First-principles data

When the (0 1 0) GaTi$_4$C$_2$ surface [No. 63] (top layer a half layer of Ti, then Ti) is calculated with DFT-r2SCAN, the Δz of surface Ti (positive away from the slab center) is -0.28 Å.

When the (10$\bar{1}$1) 2H-NiAgO$_2$ surface [No. 194] (top layer a half layer of Ni, then O) is calculated with DFT-r2SCAN, the Δz of surface Ni (positive away from the slab center) is -0.40 Å.

When the (011) surface of ScFe2Si2 [Pbcm] (ending in Sc over Si) is calculated with DFT-r2SCAN, the Δz of surface Sc (positive away from the slab center) is -0.01 Å.

We ran DFT-r2SCAN on the (101) surface of W2C [Pnnm] (ending in W over C) and found that its Δz of surface W (positive away from the slab center) is -0.32 Å.

When the (10$\bar{1}$4) Cu$_2$SrSi surface [No. 166] (top layer Cu, then SrSi) is calculated with DFT-r2SCAN, the Δz of surface Cu (positive away from the slab center) is -0.20 Å.

When the (1 1 2) CuZrGeP surface [No. 129] (top layer P, then Zr$_2$Cu$_2$Ge$_2$) is calculated with DFT-r2SCAN, the Δz of surface P (positive away from the slab center) is -0.01 Å.

We ran r2SCAN+U on the (0001) CaNiC$_2$O$_6$ surface [No. 148] (top layer a half layer of Ni, then CO$_3$) and found that its Δz of surface Ni (positive away from the slab center) is -0.29 Å.

We ran DFT-r2SCAN on the (001) surface of Sm2Ta2O7Cl2 [C2/m] (ending in O over SmO2) and found that its Δz of surface O (positive away from the slab center) is 0.16 Å.